Simulation summary

Formula  System  Method  Remark  Surface excess stress per side of the slab, parallel to the 5.09 Å cell axis (negative if compressive) [N/m]  Surface excess stress per side of the slab, at right angles to the 5.09 Å cell axis (negative if compressive) [N/m]  Absolute excess shear stress per surface along the 5.09 Å lattice vector [N/m]
Pmn21-HfO2 (polar orthorhombic) as a freestanding (101) slab 6 cation layers thick  Miller indices referred to the 3.4 × 5.1 × 3.8 Å cell, 1 H2O per face per 26 Å² surface cell, face labels follow the polarization of the film as cut  r2SCAN+rVV10  not checked against measurements; the film left that phase as it relaxed, and what it became depends on the search  3.67  4.64  2.01